Computed values

| Formula | Symmetry | Case | Theory | Formation energy [eV] |
|---|---|---|---|---|
| InPd | C2/m | point defect V_In^{×} (next to 6 Pd), supercell size: 30 atoms, chemical potential limit: In-rich | r2SCAN | 1.52 |